{"formula": "BiCu₂Y₅", "sg": "I4/mcm, tetragonal", "xc": "DFT (r2SCAN)", "absorption cross section per particle volume (C_abs/V) for a small sphere immersed in water, 400 to 700 nm [μm²/μm³]": 23, "absorption cross section per particle volume (C_abs/V) for a small sphere immersed in water, 700 to 1350 nm [μm²/μm³]": 6.7}
{"formula": "Mg₂Pd₄SnY", "sg": "R-3m, rhombohedral", "xc": "DFT (r2SCAN)", "Y 4d partial density of states at the Fermi level per eV per Y atom": 0.49, "Pd 4d partial density of states at the Fermi level per eV per Pd atom": 0.13, "Sn 5s partial density of states at the Fermi level per eV per Sn atom": 0.058, "Sn 5p partial density of states at the Fermi level per eV per Sn atom": 0.33}
{"formula": "Ca₂MgPt₃Si₄", "sg": "P-4m2, tetragonal", "xc": "DFT (r2SCAN)", "rigidity modulus [GPa]": 43.6, "Young's modulus [GPa]": 116, "ν": 0.33, "mass per unit volume [g/cc]": 7.43, "bulk modulus −V(∂P/∂V) [GPa]": 116, "universal anisotropic index": 0.25}
{"formula": "Mg2ZrZn", "sg": "Pmma", "xc": "DFT (r2SCAN)", "free-carrier plasma frequency [eV]": 2.57, "vF,rms [×10⁵ m/s]": 3.55, "λ × ρ0 [×10⁻¹⁶ Ω m²]": 28.2, "smallest intraband plasma frequency [eV]": 2.46, "largest principal value of ωp [eV]": 2.71, "best-axis ρλ [×10⁻¹⁶ Ω m²]": 25.9}
{"formula": "Ca₂Na₃O₆Re", "sg": "C2/m, monoclinic", "xc": "DFT (r2SCAN)", "hole band mass in a direction inclined at 18° to [001] [m_0]": 32}
{"formula": "GaLa₅Pd₂", "sg": "I4/mcm, tetragonal", "xc": "DFT (r2SCAN)", "average volume per atom [A^3/atom]": 28.5}
{"formula": "Bi3MoO7", "sg": "C2", "xc": "r²SCAN+U", "6s-projected electron count per Bi site in the occupied bands": 1.8, "band center ε_6s − E_VBM of occupied Bi states [eV]": -8.93, "6p-projected electron count per Bi site in the occupied bands": 1.3, "band center ε_6p − E_VBM of occupied Bi states [eV]": -4.46, "4d-projected electron count per Mo site in the occupied bands": 3.5, "band center ε_4d − E_VBM of occupied Mo states [eV]": -4.66}
{"formula": "AlB₂Fe₆", "sg": "Immm, orthorhombic", "xc": "DFT (r2SCAN)", "electronic DOS at the Fermi energy [per eV per atom]": 0.50}
{"formula": "AlCu₃Ge₄Y₂", "sg": "P-4m2, tetragonal", "xc": "DFT (r2SCAN)", "free-carrier plasma frequency [eV]": 2.78, "vF,rms [×10⁵ m/s]": 6.78, "λ × ρ0 [×10⁻¹⁶ Ω m²]": 50.4, "smallest intraband plasma frequency [eV]": 1.45, "largest principal value of ωp [eV]": 3.25, "best-axis ρλ [×10⁻¹⁶ Ω m²]": 39.7}
{"formula": "Mo₅Ta₃", "sg": "Immm, orthorhombic", "xc": "DFT (r2SCAN)", "rigidity modulus [GPa]": 110, "Young's modulus [GPa]": 289, "ν": 0.31, "mass per unit volume [g/cc]": 12.9, "bulk modulus −V(∂P/∂V) [GPa]": 249, "universal anisotropic index": 0.32}
{"formula": "In₅La₃Ni", "sg": "P-62m, hexagonal", "xc": "DFT (r2SCAN)", "La 5d partial density of states at the Fermi level per eV per La atom": 0.54, "La 4f partial density of states at the Fermi level per eV per La atom": 0.058, "Ni 3d partial density of states at the Fermi level per eV per Ni atom": 0.54, "In 5s partial density of states at the Fermi level per eV per In atom": 0.073, "In 5p partial density of states at the Fermi level per eV per In atom": 0.22}
{"formula": "Sc3RhZn", "sg": "Cmcm", "xc": "DFT (r2SCAN)", "bulk modulus B [GPa]": 87}
{"formula": "AgCa₂Pd₃Sb₄", "sg": "P-4m2, tetragonal", "xc": "DFT (r2SCAN)", "average volume of calcium atoms by Bader partitioning [Å3]": 15.5, "average volume of palladium atoms by Bader partitioning [Å3]": 23.3, "average volume of silver atoms by Bader partitioning [Å3]": 21.1, "average volume of antimony atoms by Bader partitioning [Å3]": 27.3}
{"formula": "CsLiPuTe3", "sg": "Cmcm", "xc": "r²SCAN+rVV10", "average volume of cesium atoms by Bader partitioning [Å3]": 39.3, "average volume of lithium atoms by Bader partitioning [Å3]": 3.9, "average volume of plutonium atoms by Bader partitioning [Å3]": 22.2, "average volume of tellurium atoms by Bader partitioning [Å3]": 50.0}
{"formula": "Se₂Ta", "sg": "C2/m, monoclinic", "experiment": "Se2Ta (2H, P63/mmc): density 8.66 g/cm³", "xc": "r²SCAN+rVV10", "E_hull [meV per atom]": 56, "atomization energy per atom [eV per atom]": 5.46, "mass per unit volume [g/cc]": 8.47, "heat of formation with spin-orbit effects included [eV per atom]": -0.880}
{"formula": "La₄Sb₂SnTe", "sg": "I-4m2, tetragonal", "xc": "r²SCAN+rVV10", "solar absorptance at zero transmittance [%]": 62, "daylight transmittance of a 10 nm film [%]": 41, "width of the energy range where the principal components of Re ε differ in sign [eV]": 0.00, "average interband ε₂ between 800 and 2500 nm": 15}